Computed values

compound  case  theory  remark  result
Mo((CH3)3CN)2Cl2 adsorbed on Mo(110) precovered with 24.0 B per nm²  1.75 nm² cell  rev-vdW-DF2  an adsorbed state may be short-lived; the search may have missed a lower arrangement of the layer  longest C-N bond length within the adsorbate 1.55 Å; longest Mo-Cl bond length within the adsorbate 2.73 Å
cyclo[C(CH<sub>3</sub>)N(CH<sub>3</sub>)SiHN(CH<sub>3</sub>)] on the Ni/Si-terminated NiSi (010) facet (axis convention b < a < c)  -  rev-vdW-DF2  -  longest C-N bond length within the adsorbate 1.55 Å; longest N-Si bond length within the adsorbate 1.99 Å; Si-H bond length within the adsorbate 1.51 Å